First-principles data

CuTiSn (space group P6_3mc); DFT-r2SCAN; density of states within about 0.2 eV of the Fermi level: 0.494 states/eV per atom; Drude plasma energy (mean over directions): 2.619 eV; Drude plasma energy (in the basal plane): 1.580 eV; Drude plasma energy (along c): 3.949 eV; resistivity times mean free path, ρλ (mean over directions): 23.64 10⁻¹⁶ Ω m²; resistivity times mean free path, ρλ (in the basal plane): 59.71 10⁻¹⁶ Ω m²
NbMoS2Se2 (space group P-6m2); rVV10; formation energy: -0.9 eV per atom
InGaAl4P2As4 (space group Cm); DFT-HSE06; calculated smallest direct gap: 2.454 eV
Po3TeCl4 (space group Cm); HSE06+D3(BJ); hole mass (harmonic mean over directions): 0.771 m_e; highest zone-centre vibration of the computed cell: 284.7 cm⁻¹; energy of mixing from PoCl and TeCl in the C2/m structure: -2.743 meV/atom
Nd2PSb (space group P4/mmm), in the La2PSb lattice; MACE-MPA-0 (machine-learned potential); lowest optical phonon at the zone centre (negative if imaginary): 41.24 cm⁻¹
ZrNi2Cu (space group I-4m2); r2SCAN+rVV10; density of states within about 0.2 eV of the Fermi level: 0.278 states/eV per atom; mean Fermi velocity: 5.730 10⁵ m/s
Cd3Zn3SeTe5 (space group P3m1); Stillinger-Weber (force field); shear modulus (Hill average): 22.03 GPa; Young's modulus (Hill average): 57.71 GPa; elastic constant C11: 81.48 GPa; elastic constant C12: 37.22 GPa; elastic constant C13: 33.14 GPa; elastic constant C33: 85.63 GPa
TiAl5 (space group C2/m); DFT-PBEsol (remark: without LO-TO splitting); highest zone-center phonon frequency: 341 cm⁻¹
Mg2Ga2O5 (space group R3m); DFT-PBEsol (remark: doubtful); hole mass (harmonic mean over directions): 3.013 m_e
TeICl (space group P1); MS2; calculated band gap: 1.0 eV
Cu2AlGaSe2Te2 (space group C2); DFT-PBEsol; volume: 24 Å³ per atom
Mo3ZrSe8 (space group P-3m1), in the Hf3ZrSe8 lattice; DFT-HSE06; calculated band gap: 0.0 eV
ScGaAl2N4 (space group P4mm), at 6 GPa; DFT-r2SCAN; lattice constant a: 2.983 Å; lattice constant c: 8.303 Å; density: 5.050 g/cm³; mean distance to the nearest neighbour: 1.995 Å; shortest distance from Al to its first shell of neighbours: 1.930 Å; longest distance from Al to its first shell of neighbours: 2.110 Å
Mg2Cd5Te7 (space group Imm2); DFT-r2SCAN; elastic Debye temperature: 168.6 K
BaSr3O8 (space group Imm2); DFT-r2SCAN; mean electronic relative permittivity: 2.717; long-wavelength refractive index (mean over directions): 1.648
Sc2ZrNbGe2 (space group P-4m2); DFT-r2SCAN; volume: 20 Å³ per atom